Simulation summary

crystal  symmetry  case  method  remark  γ_surf [J/m^2]
ordered Ta0.8Nb0.2Re(0 1 1) slab  Pm  -  DFT-r2SCAN  -  3.10
LaZn3P3  P63/mmc  (0001) surface  r2SCAN+rVV10  may be polar  0.86
CaBiAlTiO6  R3  (01-12) surface  DFT-r2SCAN  -  1.08
Ni2WVB2(0 1 1) slab  Pmn2_1  no spin  DFT-r2SCAN  -  3.53
W4SbAs2Se8  P-1  (001) surface  r2SCAN+D4  -  0.17
GaCa4NaAs2Te3(2 0 3) slab  P2_1/c  -  r2SCAN+rVV10  -  0.47
Ca8As2S5(1 1 4) slab  I4/mmm  -  DFT-r2SCAN  -  0.73
MnAl3As4  P-43m  (110) surface  DFT-r2SCAN  -  0.78
La2Mg2Zn2HfWO12  P2/c  (010) surface  DFT-r2SCAN  -  1.51
Cu4Rh2Cs2P5(0 0 1) slab  I4/mmm  -  DFT-PBEsol  -  0.34
V7Ir  I4/mmm  (103) surface  DFT-r2SCAN  -  3.10
ZnPtCs2(21-30) slab  P-3m1  -  r2SCAN+rVV10  perhaps lowered by a distortion  0.30